Pd6GeSi2 [P-6], ε_[0001] = -1.5%, uniaxial | DFT (PBE) | average volume per atom 14.7 Å³/atom